Simulation summary

## FeScSrBaO₆ (F-43m), in the unit cell of BaSrScTiO₆
AM05 results
remark: doubtful: the gap is so narrow that the bands may be crossed or inverted
calculated electronic band gap: 0.07 eV